formula & symmetry & case & theory & remark & result & observed \\
\hline
tungsten molybdenum silicide WMo₂Si₆ & #21 & Ga_Si (next to 4 Mo, 5 Si and 1 W), substituted fraction x = 1/24 & r2SCAN+D3(BJ)-ATM & - & substitutional energy 0.2 eV & - \\
barium strontium titanium oxide BaSrTi₂O₆ & #225 & - & SevenNet-0 (machine-learned potential) & doubtful: the cell and its end members may not have kept one structure & formation energy referenced to the I4/mcm phases of SrTiO₃ and BaTiO₃ 8.181 meV per atom & - \\
magnesium cadmium zinc oxide Mg₂CdZnO₄ & #99 & (110) facet, t_film = 4.4 Å & HSE06@PBE & - & theoretical minimum vertical band gap 3.237 eV & - \\
paraelectric SbSI & - & Ge_Sb, substituted fraction x = 1/8 & SevenNet-l3i5+D3(BJ) (machine-learned potential) & - & substitutional energy 0.3 eV & - \\
La₂O₂Se & #164 & Ti_La, substituted fraction x = 1/12 & r2SCAN & - & theoretical widest DOS gap near the Fermi level EF 2.339 eV; theoretical energy gap between occupied and unoccupied states 0.000 eV & - \\
Al6N5P & Cm & neutral Al vacancy (site 2 of 6), 36-atom cell, from the pure elements & SCAN & doubtful: it includes the strain energy of another functional's geometry & formation enthalpy 2.0 eV & - \\
L12 NbZn₃ & #221 & (111) facet, t_film = 9.1 Å & PW91 & - & E_vac − EF 4.2 eV & - \\
Mo-Pt-Au compound Mo₂Pt₃Au₃ & #99 & Zn_Au (next to 4 Au, 4 Mo and 4 Pt), 16.7% Zn doping & rev-vdW-DF2 & - & density of states within about 0.4 eV of the Fermi energy 1.446 states/eV per atom & - \\
alpha-SnO & #129 & two-dimensional (2D) nanosheet, 3-layer & LDA & - & electron affinity 4.0 eV & SnO (P4/nmm): electron affinity 3.8 eV (printed film about 4 nm thick, UPS) \\
barium phosphide Ba₃P₄ & #9 & Hᵢ×, 28-atom simulation cell, P-rich chemical potentials & PBEsol & doubtful: it includes the strain energy of another functional's geometry & formation enthalpy 0.5 eV & - \\
Co-Pd-Ni compound CoPd₂Ni & #25 & (110) facet, t_film = 10.6 Å & PBEsol & - & average nearest-neighbour interatomic distance 2.474 angstrom; slab thickness between the outermost nuclei 8.657 angstrom; minimum interatomic distance 2.422 angstrom & - \\
Al₆P₂NAs₃ & #157 & - & MACE-MPA-0 (machine-learned potential) & - & V/N 20 A^3/atom & - \\
Al₄PSb₂As & #25 & - & PBEsol & - & formation energy from the elements -0.3 eV/atom & - \\
Hf2CSi & Pmn21 & (100) surface, 4.8 Å film & PET-OMat-S (machine-learned potential) & - & specific surface energy 2.2 J m⁻² & - \\
cobalt nickel silicide CoNiSi₄ & #59 & (100) facet, t_film = 7.5 Å & LDA & - & density of states within about 0.2 eV of the Fermi energy 0.417 states/eV per atom & - \\
In2GaSb3 & Pm & - & PBE & - & formation energy from the elements -0.1 eV/atom & - \\
CdZnSe2 & Pmc21 & (010) surface, 14.4 Å film & PBEsol+U & - & electron affinity 4.4 eV & - \\
Pd & - & slab cut parallel to the (111) plane, ~13 Å thick, outermost Pd replaced by Au & PBE & - & E_vac − EF 5.2 eV & - \\
In2AlNP2 & P3m1 & neutral P-on-N antisite, 24-atom cell, from the pure elements & SevenNet-l3i5 (machine-learned potential) & - & formation enthalpy -0.8 eV & - \\
lead iodide PbI₂ & - & two-dimensional (2D) nanosheet & HSE06 & - & theoretical widest DOS gap near the Fermi level EF 3.291 eV; theoretical energy gap between occupied and unoccupied states 3.291 eV & - \\
magnesium gallium oxide MgGa₂O₄ & #160 & Liᵢ×, supercell size: 28 atoms & PBEsol & - & greatest distance moved by any host atom 0.341 angstrom & - \\
platinum germanide Pt₂Ge & #157 & V_Pt× (11-fold site), 27-atom simulation cell, Pt-rich chemical potentials & AM05 & doubtful: it includes the strain energy of another functional's geometry & formation enthalpy 0.6 eV & - \\
MnP-type NiGe & - & (001) facet, t_film = 8.8 Å & LDA & doubtful: it includes the strain energy of another functional's geometry & specific surface energy 1.9 J m⁻² & - \\
Ga₂NP & #156 & - & r2SCAN+D4 & - & formation energy from the elements -0.3 eV/atom & - \\